Formula; Symmetry; Case; Method; Remark; Result
CaMgIn(001) slab; Pnma; 4.4 Å film; r2SCAN; -; "mean distance to the nearest neighbour 2.977 Å; distance between the film's outermost nuclei 2.879 Å; shortest distance between two atoms 2.887 Å"
ScClI2; C2/m; sheet, 2 layers; BEEF-vdW; -; ionization energy 6.6 eV
NbPd₁₂Sn₃; P4/mmm; neutral vacant Pd site (Va_Pd) (site 4 of 5), 32-atom cell, from the pure elements; PBEsol; -; formation energy 2.0 eV
BPSe4; I-4; (100) surface, 8.4 Å film; optB86b-vdW; -; ionization energy 5.4 eV
Ti2Sn3SSe9; P1; Bi substituting for Se (site 6 of 9), 1 in 18; LDA; -; density of states within about 0.4 eV of the Fermi level 0.312 states/eV per atom
CaAl₂Te₄(100) slab; P4/nbm; 4.0 Å film; r2SCAN; -; ionization energy 5.7 eV
AgAs₂(001) slab; P2₁/c; 3.9 Å film; r2SCAN; -; surface energy 0.6 J/m2
Ti₃MoSi₄; Cmc2₁; neutral B at an interstitial site (Bᵢ), 32-atom cell, from the pure elements; MACE-MPA-0 (machine-learned potential); -; formation energy 0.7 eV
Ag₂Cu₇(110) slab; I4/mmm; 5.8 Å film; PBEsol; -; theoretical band gap 0.0 eV
FePt₄Pd₄; I4/mmm; neutral C at an interstitial site (Cᵢ), 27-atom cell, from the pure elements; r2SCAN; doubtful: it includes the strain energy of another functional's geometry; formation energy 1.9 eV
NpAu₂Si₂; I4/mmm; -; r2SCAN; -; "density of states within about 0.2 eV of the Fermi level 0.270 states/eV per atom; spin polarisation near the Fermi level 21.55 %; largest spin moment on one atom 3.862 μB"
CaRhNiSi2; I-4m2; (100) surface, 4.0 Å film; LDA; doubtful: it includes the strain energy of another functional's geometry; surface energy 1.7 J/m2
HfZr₂TiS₈; Pm; nanosheet, 1 layer; r2SCAN+D3(BJ); -; electron affinity 5.6 eV
Pd2P; Cmc21; Te substituting for P (9-fold site), 12.5% Te; PBEsol; -; density of states within about 0.4 eV of the Fermi level 0.338 states/eV per atom
Hf₂CrN₃(001) slab; Immm; 13.8 Å film; HSEsol; doubtful: it includes the strain energy of another functional's geometry; surface energy 3.1 J/m2
ordered YTe₀.₅S₀.₅(112̄0) slab; P6₃/mmc; 6.0 Å film; vdW-DF2; -; theoretical band gap 0.0 eV
AuRhO₂; P6₃/mmc; -; MACE-MPA-0 (machine-learned potential); -; bulk modulus 141 GPa
VPd₂Au(112̄0) slab; R3m; 4.1 Å film; PBEsol; -; surface energy 1.9 J/m2
MgBiO₃; R3; Be incorporated on the Mg sublattice (Be_Mg) (site 1 of 2), 1 in 8; r2SCAN; -; "lattice constant a 5.541 Å; lattice constant c 14.32 Å; mean distance from the doped site to its 6 nearest neighbours 2.122 Å; change in volume per atom 0.672 %"
Pt3Ni5; P4/mmm; -; r2SCAN; -; net magnetic moment 0.6 μB/atom
CoWP₂(112̄0) slab; P6₃/mmc; 4.9 Å film; PBEsol; -; surface energy 2.4 J/m2
Ti₂Mo(001) slab; I4/mmm; 14.1 Å film; LDA; -; theoretical band gap 0.0 eV
InAl3As3Sb; R3m; neutral In interstitial, 32-atom cell; LDA; -; theoretical gap between filled and empty levels 0.000 eV
MoSeTe; -; P incorporated on the Te sublattice (P_Te) in a sheet, 1 in 12; r2SCAN+D3(BJ); doubtful; ionization energy 5.2 eV
Au₅Cu₂; C2/c; -; HSE06; -; theoretical band gap 0.0 eV
wolframite-type ScTaO₄; -; Sn incorporated on the Sc sublattice (Sn_Sc), 1 in 4; r2SCAN; -; "theoretical widest gap near the Fermi level 3.523 eV; theoretical gap between filled and empty levels 0.000 eV"
LaCr₂P₂; I4/mmm; -; rev-vdW-DF2; -; theoretical band gap 0.0 eV
V₄Rh₅(100) slab; I4/mmm; 8.0 Å film; LDA; -; density of states within about 0.2 eV of the Fermi level 1.329 states/eV per atom
Cu2CdSiS4; Pmn21; Pt substituting for Si, 1 in 4; HSE06; -; substitution energy 3.6 eV
Cr23C6; Fm-3m; Fe substituting for Cr (12-fold site), 1 in 23; r2SCAN+rVV10; -; substitution energy -0.4 eV
thortveitite (Sc₂Si₂O₇); -; vanadium incorporated on the Si sublattice, 1 in 8; PBEsol; -; "net spin moment of the cell 1 μB; largest spin moment on one atom 0.739 μB"
AuCuSi; F-43m; -; r2SCAN+D3(BJ); doubtful; density of states within about 0.4 eV of the Fermi level 0.371 states/eV per atom